Crystal & System & Functional & Remark & Effective electron–electron correlation energy U [eV] \\
\hline
substitutional N at the O site in a-InGaZnO with In:Ga:Zn = 2:1:3 & fourfold oxygen site, bonds of 2.10, 2.10 and 2.26 Å to In and 2.17 Å to Zn before defect formation & DD-PBE0 & a learned potential made the glass; not checked against measurements, and a related check on crystals missed; a single hole may be bound too weakly; one site in one model & 0.05 \\